- monoclinic ZrO<sub>2</sub>, F-vacancy pair (F<sub>O</sub>–V<sub>O</sub>), charge 0, spin 1/2, on the O site with 4 Zr at a mean 2.21 Å and the O site with 3 Zr at a mean 2.09 Å, about C1 symmetry, nucleus: Zr with 6 O at 2.06 to 2.26 Å, 3.34 Å from the atom with the most spin: PBEsol on HSE06 geometries (remark: hardly checked against measurements for such a metal; much of the isotropic part may be the PAW potential's error; the isotropic part is numerically unsure by about 3 MHz; the orbital term is left out, and may be large; the isotropic part lacks core polarization) isotropic ⁹¹Zr HFCC -7.13 MHz